compound & space group & case & method & remark & lowest optical phonon at the zone centre (negative if imaginary) [cm⁻¹] \\
\hline
CuSn4 & Ccce, no. 68 & +2% strain applied along the [010] axis & PET-MAD-S 1.6 (machine-learned potential) & doubtful & 32.25 \\